{"formula": "Y2Au2In", "sg": "Cmmm, No. 65", "xc": "DFT-LDA", "remark": "without LO-TO splitting", "highest zone-center phonon frequency [cm-1]": 175}
{"formula": "ordered Hf0.5Ti0.5SeTe", "sg": "P-3m1, No. 164", "case": "+1.5% uniaxial strain along [11-20]", "xc": "optB88-vdW", "remark": "without LO-TO splitting", "highest zone-center phonon frequency [cm-1]": 250}
{"formula": "K3Na6As2P", "sg": "Immm, No. 71", "case": "+3% biaxial strain in the (010) plane", "xc": "HSE03", "remark": "without LO-TO splitting", "highest zone-center phonon frequency [cm-1]": 202}
{"formula": "AlHf2Ti", "sg": "P4/mmm", "xc": "HSE06 hybrid DFT", "remark": "without LO-TO splitting", "highest zone-center phonon frequency [cm-1]": 277}
{"formula": "Cu3Sn", "sg": "I4/mmm, No. 139", "xc": "HSE06 hybrid DFT", "remark": "without LO-TO splitting", "highest zone-center phonon frequency [cm-1]": 194}
{"formula": "Ba2CuNiGe6", "sg": "Amm2", "case": "at 2 GPa", "xc": "GGA-PBEsol", "remark": "without LO-TO splitting", "highest zone-center phonon frequency [cm-1]": 228}
{"formula": "CoPt3Al4", "sg": "R3, No. 146", "case": "at 1.5 GPa", "xc": "EAM (force field)", "remark": "without LO-TO splitting", "highest zone-center phonon frequency [cm-1]": 328}
{"formula": "Na2AcLaSe4", "sg": "P2/m, No. 10", "xc": "r2SCAN meta-GGA", "remark": "without LO-TO splitting", "highest zone-center phonon frequency [cm-1]": 176}